Simulation summary

ordered Ta0.5Nb0.5N [P-6m2] | DFT (r2SCAN) | mean density of states in a window of roughly ±0.2 eV centred on EF: 0.045 states/eV per atom
Fe4Ni5, (100) film, about 11 Å thick ({110} on the underlying cubic axes) | HISS (remark: doubtful: the run may have ended in a false, metastable or unconverged electronic or spin state) | mean density of states in a window of roughly ±0.2 eV centred on EF: 0.156 states/eV per atom | spin polarisation near the Fermi level: 13.27 %
TaW2Mo intermetallic [Immm], (010) facet, film 4.5 angstroms in thickness | r2SCAN+SOC | mean density of states in a window of roughly ±0.2 eV centred on EF: 1.074 states/eV per atom
barium cobalt silicide (BaCo2Si2), thin (101)-oriented layer, film thickness ~11 Å, plane indexed on the ordered lattice, Ge replacing the outermost Si atoms | DFT (PBEsol) | mean density of states in a window of roughly ±0.2 eV centred on EF: 0.733 states/eV per atom | spin polarisation near the Fermi level: 1.16 % | max. atomic spin moment ms: 0.503 μ_B
Pt2Pd3Zn2, (100) film, about 13 Å thick (on the ordered crystal's own axes), with Au for the outermost Pd | DFT (PBEsol) | mean density of states in a window of roughly ±0.2 eV centred on EF: 0.563 states/eV per atom
HfNb2Mo8 intermetallic [C2/m], (100) facet, film 7.8 angstroms in thickness | DFT (r2SCAN) | mean density of states in a window of roughly ±0.2 eV centred on EF: 0.926 states/eV per atom
Ti5In4 intermetallic, thin (110)-oriented layer, around 7 angstroms thick, outermost indium swapped out for lead | DFT (r2SCAN) | mean density of states in a window of roughly ±0.2 eV centred on EF: 0.922 states/eV per atom
RhPt5Pd4 intermetallic [P4/mmm], (101) facet, film 10.9 angstroms in thickness | DFT (PBEsol) | mean density of states in a window of roughly ±0.2 eV centred on EF: 1.903 states/eV per atom
BaBi5 intermetallic [Immm], (100) facet, film 7.6 angstroms in thickness | DFT (r2SCAN) | mean density of states in a window of roughly ±0.2 eV centred on EF: 0.679 states/eV per atom
zirconium tantalum tin selenide (ZrTaSnSe6) [Cm], 2D sheet, 1L nanosheet | vdW-DF-C09 | mean density of states in a window of roughly ±0.2 eV centred on EF: 0.275 states/eV per atom
potassium rhodium arsenide (KRh2As2) [I4/mmm] | DFT (r2SCAN) | mean density of states in a window of roughly ±0.2 eV centred on EF: 0.307 states/eV per atom
magnesium titanium oxide (MgTi4O8) [F-43m], (001) facet, film 4.2 angstroms in thickness | DFT (PBEsol) | mean density of states in a window of roughly ±0.2 eV centred on EF: 0.465 states/eV per atom
magnesium copper antimonide (MgCuSb) [P63mc], (10-10) facet, film 15.0 angstroms in thickness | hybrid DFT (HSE06) | mean density of states in a window of roughly ±0.2 eV centred on EF: 0.114 states/eV per atom
indium cobalt nickel antimonide (In2CoNiSb2), thin (11-20)-oriented layer, roughly 9 Å in thickness, a {110} face of the cubic parent, outermost cobalt substituted with gold | DFT (PBEsol) | mean density of states in a window of roughly ±0.2 eV centred on EF: 0.362 states/eV per atom
rubidium mercury oxide (Rb4Hg2O) [C2/m] | HISS | mean density of states in a window of roughly ±0.2 eV centred on EF: 0.287 states/eV per atom
Au2Sn intermetallic [I4/mmm] | DFT-LDA | mean density of states in a window of roughly ±0.2 eV centred on EF: 0.287 states/eV per atom | average vF: 10.75 10⁵ m/s
Ti4Fe intermetallic [I4/m] | MS-PBEl | mean density of states in a window of roughly ±0.2 eV centred on EF: 1.228 states/eV per atom
barium iridium germanide (BaIrGe) [P4/nmm], (100) facet, film 8.4 angstroms in thickness | DFT (r2SCAN) (remark: doubtful) | mean density of states in a window of roughly ±0.2 eV centred on EF: 0.430 states/eV per atom
PdNiIn2Bi intermetallic [P3m1], (11-20) facet, film 4.5 angstroms in thickness | HSE03 | mean density of states in a window of roughly ±0.2 eV centred on EF: 0.562 states/eV per atom
MgSc5Ni4 intermetallic [P4/mmm], (101) facet, film 12.4 angstroms in thickness | DFT (PBEsol) | mean density of states in a window of roughly ±0.2 eV centred on EF: 0.830 states/eV per atom
Rh3Zn2Al intermetallic [Cmmm], (010) facet, film 6.3 angstroms in thickness | EV93 | mean density of states in a window of roughly ±0.2 eV centred on EF: 0.624 states/eV per atom
inverse Heusler AlCoFe2, (110) facet, film 6.0 angstroms in thickness | optB88-vdW | mean density of states in a window of roughly ±0.2 eV centred on EF: 0.938 states/eV per atom | spin polarisation near the Fermi level: -44.26 % | max. atomic spin moment ms: 2.591 μ_B
RhLaAsF [P4/nmm] | DFT (r2SCAN) | mean density of states in a window of roughly ±0.2 eV centred on EF: 0.432 states/eV per atom
yttrium palladium boride (Y2Pd6B) [R-3m], (0001) facet, film 9.3 angstroms in thickness | hybrid DFT (HSE06) | mean density of states in a window of roughly ±0.2 eV centred on EF: 0.350 states/eV per atom